Computed values

Ti2Mo2GaC3 (space group #194) by r2SCAN meta-GGA -> ρ_calc 7.06 g/cm³, energy above the convex hull of competing phases -14 meV per atom, E_coh per atom 6.42 eV atom⁻¹, total density of states (TDOS) at EF 0.28 per eV per atom
BaGaThN3 (space group #15) by r2SCAN+rVV10 -> magnetic moment per atom 0.00 μ_B/atom
ScIr5As (space group #123) by r2SCAN meta-GGA -> bulk modulus 255 GPa
Ba4Mn4MoO3(PO4)(P2O7)3 (space group #1) by r2SCAN+U, without spin-orbit coupling, over all directions (remark: or more) -> electron effective mass m* 50.00 m_e
TlCu12Al11Te12S12 (space group #1) by B3LYP -> magnetic moment per atom 0.00 μ_B/atom
La6Sc4Ga3Al2O21(BO3) (space group #5) by HSE06 hybrid DFT -> V/N 13.0 Å^3/atom
Nb2WRe5N12 (space group #38) by r2SCAN meta-GGA -> magnetic moment per atom 0.00 μ_B/atom
VMo7PdAu3 (space group #105) by r2SCAN meta-GGA -> G-modulus 53 GPa, E 149 GPa
Sc6C3Sb2HF (space group #156) by r2SCAN meta-GGA -> bulk modulus 113 GPa
Co3Ni4Ga5 (space group Pmm2) by r2SCAN meta-GGA -> V/N 11.8 Å^3/atom
MgHf2N3 (space group Pnma), (010) surface, slab: large by RPBE -> DFT (RPBE) adsorption energy for H* -0.12 eV
Ni4TiGeRe4Te2O28 (space group #149) by r2SCAN meta-GGA -> calculated electronic band gap Eg with SOC included 2.15 eV
Mg4BeGa6Al4Te20 (space group #5) by r2SCAN meta-GGA -> ρ_calc 4.73 g/cm³, energy above the convex hull of competing phases 6 meV per atom, E_coh per atom 3.10 eV atom⁻¹
AcI3 (space group #194) by r2SCAN meta-GGA -> high-frequency dielectric constant ε∞ (r2SCAN) 3.36
Mo17TcS36 (space group Amm2) by HSE06+D3 -> calculated Eg 0.64 eV
beta-WB (space group Cmcm), (010) surface, slab: large by r2SCAN meta-GGA -> ΔE_ads(H2O) at the r²SCAN level -0.75 eV, r²SCAN relative adsorption energy ΔΔE_ads(H2O − NH3) 0.48 eV